Simulation summary

With r2SCAN meta-GGA, we obtain for a Zn atom (bonded to 4 O; 3.79 Å from the defect) at an O vacancy holding two H (charge +2; as one H on metal and a hydroxyl; the missing O was bonded to 2 In and 2 Ga; nearest metals Ga at 1.8 Å, In at 2.0 Å, Ga at 2.4 Å, In at 2.6 Å and In at 3.7 Å) in InGaZnO$_{4}$ (amorphous, quench rate = 270 K/ps) (remark: not checked against measurements; a learned potential made the glass; without the cell's charged background, about 0.2 eV higher per unit of positive charge; with the core hole its sign may differ) a Zn 1s BE shift (initial state only) vs. mean Zn BE of the defect-free film of 0.23 eV and a Zn 1s binding energy shift without final-state effects, relative to the same atom in the absence of the defect of 0.07 eV.
Calculations on the gas-phase ion-pair formation e⁻ + RuF2(NH2) → RuF(NH2)⁺ + F⁻ + e⁻ with ωB97M-V//ωB97X-D3(BJ) (remark: not checked against measurements; a ground state's spin is unsure) yield a 0 K thermochemical threshold energy of 9.35 eV.
With r²SCAN+rVV10//rev-vdW-DF2, we obtain for CHCHCHC adsorbed on Si-terminated hexagonal MoSi2(10-11) (remark: the same calculation in rev-vdW-DF2 missed its lab check) a ΔE$_{f}$ [CH$_{4}$(g)/H$_{2}$(g) reference] of 4.78 eV.
With r²SCAN-D4//ωB97X-D3(BJ), we obtain for electron-impact cracking of ZnCl$_{2}$(C$_{2}$H$_{4}$) gas to ZnCl$_{2}$⁺ + C$_{2}$H$_{4}$ + 2e⁻ (remark: not checked against measurements) a 0 K thermochemical threshold energy of 11.61 eV.
Calculations on monoclinic ZrO$_{2}$, space group P21/c, doped with erbium (6.25% of cation sites) and containing 1.56% compensating oxygen vacancies (clamped to the polar phase's (001) plane at +2% biaxial strain, in its own lowest orientation, one quasi-random Zr30Er2O63 cell) with r²SCAN+rVV10 yield a density of 5.946 g/cc and an effective infrared-active mode frequency of 346 1/cm.
Calculations on the reaction MoCl5* + AlH2* → MoCl4* + AlH2Cl* on Mo(110) with harmonic transition-state theory on rev-vdW-DF2 (remark: this method missed its lab check on barriers; only an estimate, as no saddle converged) yield a log10 k$_{fwd}$ (s⁻¹ per site, unit coverages) at 200 °C of 9.5, a log10 k$_{fwd}$ (s⁻¹ per site, unit coverages) at 300 °C of 10.1, a log10 k$_{fwd}$ (s⁻¹ per site, unit coverages) at 400 °C of 10.4 and a log10 k$_{b}$ (s⁻¹ per site, unit coverages) at 300 °C of 0.2.
Calculations on interstitial H in α-Al2O3 (R-3c) (charge +1, no free-carrier scattering, averaged over directions) with HSE06 (partly with r²SCAN force constants) + T-matrix and Boltzmann transport (remark: the same calculation in r2SCAN missed its lab check on dopants that give free carriers; the defect's scattering is probably a little low) yield a lattice thermal conductivity κ$_{L}$ (300 K, 1e17 defects/cm³) of 37.3 W/m-K, a phononic thermal conductivity at 300 K with 1 × 10¹⁸ defects per cubic centimeter of 37.3 W/m-K, a κ$_{L}$ at 300 K with 1 × 10¹⁹ defects/cm³ of 37.0 W/m-K, a lattice thermal conductivity at 300 K for a defect concentration of 1 × 10²⁰ cm⁻³ of 34.5 W/m-K and a 300 K lattice thermal conductivity at a defect density of 1E21 cm-3 of 24.5 W/m-K.
With r²SCAN molecular dynamics, we obtain for a recoiling C atom in C (Fd$\bar{3}$m) (bonded to 4 C, 184-atom cell at 0 K, kicked along [-1 -0.48 0.9], 16° from pointing at a bonded neighbour, on a line that passes 0.4 Å from the C atom 1.5 Å ahead, one trajectory after a recoil of 56.3 eV) a displacement of the primary knock-on atom from its lattice site at 24.69 fs of 1.87 angstrom, a displacement of the primary knock-on atom from its lattice site at 35.97 fs of 1.88 angstrom, a displacement of the primary knock-on atom from its lattice site at 53.67 fs of 1.49 angstrom, a displacement of the primary knock-on atom from its lattice site at 79.98 fs of 1.20 angstrom, a displacement of the primary knock-on atom from its lattice site at 121.56 fs of 2.13 angstrom and a displacement of the primary knock-on atom from its lattice site at 180.85 fs of 2.01 angstrom.
With binary-encounter-Bethe (BEB) theory on Hartree-Fock orbitals with an ωB97M-V threshold, we obtain for gaseous CuCl(NCMe) (name: (acetonitrile)chlorocopper) (remark: not checked against measurements; its ionization threshold is unsure; Hartree-Fock's electronic state may differ from DFT's) a total electron-impact ionization cross section Q$_{ion}$(70 eV) of 11.9 Å², a total electron-impact ionization cross section Q$_{ion}$(100 eV) of 12.0 Å², a total electron-impact ionization cross section Q$_{ion}$(200 eV) of 10.3 Å², a total electron-impact ionization cross section Q$_{ion}$(500 eV) of 6.62 Å² and a total electron-impact ionization cross section Q$_{ion}$(1000 eV) of 4.19 Å².
Calculations on the reaction ScCl* + 2 F* → Sc vacancy + ScF2Cl(g) at a top Sc atom (originally bonded to 5 F) on ScF$_{3}$(100), fivefold site (1.62 nm² cell) with HSE06-D3(BJ)//r²SCAN+rVV10 (remark: not checked against measurements; the vacancy's form may be peculiar to r2SCAN+rVV10) yield an E$_{des}$ of the etch product of 5.84 eV.
With r²SCAN + Boltzmann transport with a constant mean free path, we obtain for La1 Te2 (Pma2) (r2SCAN structure, axes b < a < c) (remark: this method missed its lab check; without dispersion, so weakly bound layers or chains may lie too far apart; its Fermi surface is small, so slight doping could change this greatly; so anisotropic that a polycrystal's value can lie far from the mean) a single-band carrier concentration at 295 K from the absolute value of the mean R$_{H}$ of 0.0141 ×10²² cm⁻³ and a Hall mobility per nm of mean free path at 295 K of 8.44 cm²/Vs.
With r²SCAN on r²SCAN+rVV10 geometries, we obtain for a surface Ir atom (bonded to 9 Ir, and to O of the adsorbate; level with the adsorbate-free surface's top heavy atom) beside intact adsorbed H2O on bare Ir(111) (coverage 0.98 per nm²) an Ir Bader charge (ground state) of 0.10 e and a Bader charge on core-ionised Ir, counting the hole's positive charge of -0.06 e.
With r²SCAN + Landauer transport, we obtain for an N interstitial at the Σ3 (112)[1$\bar{1}$0] symmetric tilt grain boundary of CsCl-type NiAl (2.49 solute atoms per nm²) (remark: this method missed its lab check on pure metals' clean boundaries) an additional specific resistance due to the solute of 0.403 fΩ m², a specific resistance of 0.693 fΩ m², a mean probability of electron backscattering at the interface of 42.1 % and a G/A (Landauer) of 0.6067 ×10¹⁵ S/m².
With r²SCAN+rVV10, we obtain for a free-standing (001) slab of polar orthorhombic (Pca21) ZrO$_{2}$ with 6 cation layers (polar axis c, at +1.5% biaxial strain, with 1 × (OH⁻ added on the positive face and H⁺ added on the negative face) per 27 Å² cell) (remark: not checked against measurements; rough, as the bare film leaves this phase) a ΔE per surface charge pair added by H$_{2}$O uptake, vs. the bare slab (negative if favorable) of -1.337 eV.
With transition-state theory on rev-vdW-DF2//r²SCAN+rVV10, we obtain for the reaction Ru(chd)(CO)3 → C9H7O3Ru* + H* (by C-H scission, on the surface's metal atoms; Ru(chd)(CO)3 = tricarbonyl(1,3-cyclohexadiene)ruthenium) at a full inhibitor layer of butanal (bound by butanal → C4H7O* + ½ H2; 5.6 per nm²), less one molecule per cell, on clean (100)-oriented TiN surface (1.78 nm² cell, gas at 10 Pa) (remark: not checked against measurements; a product has no bond to the surface, and might desorb; assumes that the H is carried off; its electronic state is in doubt; with estimated vibrations) a log10 of the site-normalised net rate (s⁻¹) at 150 °C, parallel reactions not considered of -23.5, a log10 of the site-normalised net rate (s⁻¹) at 250 °C, parallel reactions not considered of -19.3 and a log10 of the site-normalised net rate (s⁻¹) at 350 °C, parallel reactions not considered of -16.5.
With r2SCAN meta-GGA, we obtain for an O atom (bonded to 1 In and 2 Zn; to 1 In and 3 Zn without the defect; 1.52 Å from the defect) at interstitial H (charge -1; as a hydroxyl; nearest metals Zn at 2.4 Å, Zn at 2.5 Å, Zn at 2.5 Å, Zn at 2.6 Å and Zn at 2.7 Å) in a-In-Zn-O (cation ratio In:Zn = 1:5) (remark: not checked against measurements; a learned potential made the glass; metals trap two of the electrons, and in HSE06 such forms are almost never as stable as charge +1; includes a lasting rearrangement of the glass; without the cell's charged background, about 0.2 eV higher per unit of positive charge; with the core hole its sign may differ) an O 1s BE shift (initial state only) vs. mean O BE of the defect-free film of -0.51 eV and an O 1s binding energy shift without final-state effects, relative to the same atom in the absence of the defect of 0.01 eV.
With PBE0-D3(BJ)/SMD//B3LYP-D4 with 12 explicit outer waters, we obtain for the formation of [Mn(HO$_{2}$)$_{2}$(H$_{2}$O)$_{4}$] from [Mn(HO$_{2}$)(H$_{2}$O)$_{5}$]⁺ and HO$_{2}$⁻ in aqueous solution with loss of H$_{2}$O (ligand, in any protonation state: peroxide) (remark: the same calculation in ωB97M-V/SMD missed its lab check; the method's mean absolute error on like measurements is 2.2 log units) a log10 of the association constant at 25 °C of 0.3.
Calculations on the reaction P-O + H2O → P-OH + H-O of one molecule with one P-O bond in amorphous phosphosilicate with a 1:8 phosphorus-to-silicon atom ratio (represented by Si$_{32}$P$_{4}$O$_{74}$) (at one 1.54 Å bond picked as typical, with the attacked P bonded to 4 O, and the leaving O to 1 P and 1 Si at an angle of 157° to the bond) with r²SCAN+rVV10 (remark: the glass is a bond-switching model; other bonds change too) yield a zero-point correction ΔE$_{ZPE}$ for the intact molecule adjacent to the bond before reaction (vs. isolated molecule and pristine glass) of 0.15 eV.
Calculations on [Y(C$_{2}$H$_{5}$O$_{7}$P$_{2}$)(OH)(H$_{2}$O)$_{6}$]⁻(aq) (dodecahedral, singlet, ligand bound by 1 phosphoryl O, protonated at alcohol O and phosphoryl O; ligand, in any protonation state: 1-hydroxyethane-1,1-diphosphonate) with ωB97M-V/SMD//B3LYP-D4 with 12 explicit outer waters yield a net intrinsic atomic orbital charge of the outer-sphere water molecules of -0.45 e.
Calculations on the gas-phase dissociation AlMe2Br → AlMeBr + CH3 with ωB97M-V//ωB97X-D3(BJ) (remark: not checked against measurements) yield a bond dissociation energy D_0 of 3.61 eV.
Calculations on a free-standing (001) nanosheet of β-Ga$_{2}$O$_{3}$ (C2/m) containing 6 layers of cations (indexed on a 12.2 × 3.0 × 5.8 Å cell, 2×1 cell, with 1 NH3 taken up on each face per 37 Å² cell) with LDA on r²SCAN+rVV10 geometries (remark: not checked against measurements; sensitive to the arrangement of H) yield an absolute vacuum-level difference between the two surfaces of 0.00 eV.
Calculations on the polar Pca2₁ phase of ZrO$_{2}$ with 3.12 cat.% Sr and compensating vacancies on 1.56% of O sites ((111) film at +1% biaxial strain, one quasi-random Zr31SrO63 cell, uniform polarization reversal through the tetragonal structure) with r2SCAN meta-GGA (remark: not checked against measurements) yield a polarisation switching barrier of 28.5 meV per formula unit, a total energy change on polarization reversal with the dopant configuration frozen of 19.3 meV per formula unit and a half the switched polarization along c of 43.7 μC/cm2.
With r2SCAN meta-GGA, we obtain for Ta on the Mo site in 2H-MoS$_{2}$ (2H polytype, at the measured lattice, charge -1) (remark: such values missed their lab check, which had only other elements) an initial-state S 2p core-level shift (CLS) in binding energy vs. pristine bulk, mean over 6 atoms 2.4 Å from the defect centre of -0.70 eV, an initial-state Mo 3d core-level shift (CLS) in binding energy vs. pristine bulk, mean over 6 atoms 3.2 Å from the defect centre of -0.50 eV and an initial-state S 2p core-level shift (CLS) in binding energy vs. pristine bulk, mean over 3 atoms 4.0 Å from the defect centre of -0.39 eV.
With r²SCAN+rVV10, we obtain for the reaction HfI4 → HfI3* + I* at a full inhibitor layer of butanethiol (bound by BuSH → C4H9S* + ½ H2; 5.7 per nm²), less one molecule per cell, on bare Ru(0001) slab (1.57 nm² cell) (remark: not checked against measurements; the top may be a constrained point on the way into the layer) an E$_{TS}$ relative to the separated reactants of 1.93 eV and an increase in TS energy caused by the inhibitor, relative to the uninhibited surface, each at its best site of 7.50 eV.
Calculations on an O atom (bonded to 3 In and 1 Ga; 2.45 Å from the defect) at interstitial H (charge +1; as a hydroxyl; nearest metals Zn at 2.5 Å, Ga at 2.5 Å, In at 2.6 Å, Ga at 2.7 Å and In at 2.8 Å) in amorphous mixed oxide of indium, gallium and zinc in the atomic proportions 2:1:1 with LAK on r²SCAN geometries (remark: such values missed their lab check; a learned potential made the glass) yield an electric quadrupole coupling constant C_Q of the O-17 nucleus of -2.47 MHz.
With ωB97X-D3(BJ), we obtain for the vapor-phase ligand metathesis of WF$_{6}$ with BH$_{3}$ giving WHF$_{5}$ and BH$_{2}$F a molar reaction entropy Δ$_{r}$S at T = 298 K and p = 1 bar of 51.1 J/(mol K) and a ZPE correction to ΔH$_{rxn}$ of 3.9 kJ/mol.
With r2SCAN meta-GGA, we obtain for germanium at the Σ3 (111)[1$\bar{1}$0] symmetric tilt grain boundary in fcc copper (substituting for Cu on the boundary plane, one solute atom per 0.66 nm²) (remark: this method missed its lab check) an energy change on moving the solute from a substitutional site in bulk Cu to the segregation site of -0.01 eV.
Calculations on a single gas-phase pair of neutral Co and Ag atoms (lowest electronic state found, head-on collision, by centre-of-mass energy) with scalar-relativistic CCSD(T) (remark: not checked against measurements; less sure, as one determinant describes the pair poorly) yield an internuclear separation at closest approach for E = 30 eV of 1.337 angstrom and an internuclear separation at closest approach for E = 100 eV of 1.064 angstrom.
With r²SCAN + Landauer transport, we obtain for the Σ73 (661)[1-10] symmetric tilt grain boundary in fcc Al (remark: this method missed its lab check) a specific resistance of 0.283 fΩ m², a mean probability of electron backscattering at the interface of 27.9 % and a G/A (Landauer) of 0.9866 ×10¹⁵ S/m².
With r²SCAN+rVV10, we obtain for the reaction Sc-O + H2O → Sc-OH + H-O of one molecule with one Sc-O bond in glassy Sc$_{2}$O$_{3}$ (at one 2.31 Å bond picked as typical, with the attacked Sc bonded to 7 O, and the leaving O to 4 Sc at angles of 90°, 100° and 132° to the bond, in the product) (remark: a learned potential made the glass; other bonds change too) an interatomic distance from the attacked Sc center to the leaving-group O of 3.52 angstrom, a d(Sc–O) between the attacked atom and the O from the molecule of 2.15 angstrom, a distance d(O–H) between the molecule's O and the H being transferred of 3.28 angstrom and a distance between the leaving O and the transferred H of 0.99 angstrom.
Calculations on Cl_Ta in TaSi$_{2}$(10$\bar{1}$2) (Si-terminated, site depth 0.8 Å) (Cl relaxes off the site) with RPBE on rescaled rev-vdW-DF2 geometries (remark: the same calculation in rev-vdW-DF2 missed its lab check on pure metals; metastable, as the impurity lies over 1 eV lower away from the site) yield an incorporation energy of Cl in place of Ta (Cl supplied by gaseous HCl minus ½ H$_{2}$, displaced atom going to crystalline Ta) of 2.28 eV and a ΔE$_{seg}$ (this site minus the equivalent site at 4.2 Å depth) of -3.75 eV.
Calculations on a MgO/BeO superlattice (rock salt, (110) orientation) (2 and 2 cation planes in turn, stress-free, space group P1) with HSE06 on r²SCAN+rVV10 geometries (remark: not checked against measurements; the rock-salt cell is probably only metastable) yield a calculated electronic band gap of 6.56 eV.